At the PET-OMat-S (machine-learned potential) level, HfNbAsP (space group P63mc) shows a formation enthalpy of -0.9 eV/atom.
According to MACE-MPA-0 (machine-learned potential), NbMo4Pt2Al (space group P-4m2) has a formation enthalpy of -0.3 eV/atom.
According to r2SCAN meta-GGA, W2VSi2Ge (space group Cmmm) has a density of electronic states g(E) within roughly 0.2 eV on either side of the Fermi level of 0.641 states/eV per atom, a directionally averaged bare plasma frequency of 6.519 eV and a ρ_0λ averaged over transport directions of 7.515 10⁻¹⁶ Ω m².
According to mBEEF, InGaAlAs3 (space group C2221) has a mean atomic volume of 25 Å³ per atom.